[PBEsol+DMFT] kesterite-type Cu2GeTe4Zn, Ti on the Cu site (TiCu) (site 2 of 2), 1 in every 8 substituted: largest paramagnetic-state d-shell local moment at long times = 1.536 μB, maximum instantaneous local moment of a d shell = 2.086 μB
[PBEsol+DMFT] AsMnPdPt4 [P4/mmm, tetragonal], Cr on the Mn site (CrMn), 1 in every 4 substituted: largest paramagnetic-state d-shell local moment at long times = 4.113 μB, maximum instantaneous local moment of a d shell = 4.196 μB
[PBEsol+DMFT] MnS2 [R-3m], sheet, 4 layers: largest paramagnetic-state d-shell local moment at long times = 2.954 μB, maximum instantaneous local moment of a d shell = 3.217 μB
[PBEsol+DMFT] TiCoSi [P-62m]: largest paramagnetic-state d-shell local moment at long times = 0.158 μB, maximum instantaneous local moment of a d shell = 1.609 μB
[PBEsol+DMFT] Bi2Pd [Fm-3m]: largest paramagnetic-state d-shell local moment at long times = 0.012 μB, maximum instantaneous local moment of a d shell = 0.694 μB, QP mass enhancement = 1.008
[PBEsol+DMFT] MoN2Ta3 [P3m1, trigonal]: largest paramagnetic-state d-shell local moment at long times = 0.142 μB, maximum instantaneous local moment of a d shell = 1.777 μB
[PBEsol+DMFT] Nb3Al2C [P4132]: largest paramagnetic-state d-shell local moment at long times = 0.110 μB, maximum instantaneous local moment of a d shell = 1.696 μB
[PBEsol+DMFT] B2 TiRu [Pm-3m]: largest paramagnetic-state d-shell local moment at long times = 0.045 μB, maximum instantaneous local moment of a d shell = 1.556 μB